IrRhZnSn, (110) film, about 9 Å thick, with Pt for the outermost Ir; rev-vdW-DF2; electron work function: 5.0 eV
MgPt5Ag2 (No. 139), (100) slab, d_slab = 5.9 Å; r2SCAN+SOC; electron work function: 5.0 eV
YTi2Ga2 (No. 139), (100) slab, d_slab = 8.0 Å; HISS; electron work function: 3.7 eV
Mg8Ag2In (No. 44), (010) slab, d_slab = 14.2 Å; GGA-PBEsol; electron work function: 3.6 eV
Ag2PdSn (No. 187), (11-20) slab, d_slab = 6.0 Å; HLE17; electron work function: 4.8 eV
Hg2NbF6 (No. 162), (10-10) slab, d_slab = 4.3 Å; r²SCAN; electron work function: 6.2 eV
CaMg5La2 (I4/mmm), (100) surface, 7.4 Å film; r²SCAN; electron work function: 3.2 eV
MgSc2Sn2 (No. 127), (100) slab, d_slab = 7.4 Å; r²SCAN; electron work function: 3.5 eV
Ca2Sc2Sb2P (No. 139), (100) slab, d_slab = 12.1 Å; r²SCAN; electron work function: 3.2 eV
Nb3In (P4/mmm), (110) surface, 9.6 Å film; HSE12s; electron work function: 4.7 eV
Ge5Te6 (C2/m), (110) surface, 17.5 Å film; mTASK (remark: doubtful: the cells may differ in a second way, such as a distortion that only some of them made, so their differences needn't come from the stated change); electron work function: 4.7 eV
Mn4Al3 (I4/mmm), (001) surface, 10.4 Å film; r²SCAN; electron work function: 3.5 eV